Computed values

DFT (PBE) run on LaYCuO4 in Aem2, No. 39, -2.4% (010) biaxial strain finished: d_max from La to its first coordination shell = 2.829 Å, strain component in the direction normal to (010) = 2.382 %
DFT (PBEsol) run on LaY3O6 in Cm, No. 8, +1.6% uniaxial strain parallel to [001] finished: d_max from La to its first coordination shell = 2.836 Å, mean ε_trans = -0.640 %
DFT (PBEsol) run on LaBi2 in Cmce, No. 64, +2% (010) biaxial strain finished: d_max from La to its first coordination shell = 3.560 Å, strain component in the direction normal to (010) = -0.882 %
DFT-LDA run on LaCo5 in Cccm, -2.4% uniaxial strain along [010] finished: d_max from La to its first coordination shell = 3.154 Å, mean ε_trans = 0.940 %
DFT (PBEsol) run on LaLuAl2O6 in Imm2, -1.5% biaxial strain in the (100) plane finished: d_max from La to its first coordination shell = 2.475 Å, strain component in the direction normal to (100) = 0.899 %
DFT (PBEsol) run on ordered LaNiGa1.5Al0.5 in Amm2, No. 38, +1.5% (010) biaxial strain finished: d_max from La to its first coordination shell = 3.466 Å, strain component in the direction normal to (010) = -0.863 %
r2SCAN meta-GGA run on La2WO6 in P212121, No. 19, +2% uniaxial strain parallel to [010] finished: d_max from La to its first coordination shell = 2.695 Å, mean ε_trans = -0.581 %
DFT (PBEsol) run on LaBrCl2 in Pm, -1.5% uniaxial strain along [100] finished: d_max from La to its first coordination shell = 3.098 Å, mean ε_trans = 0.393 %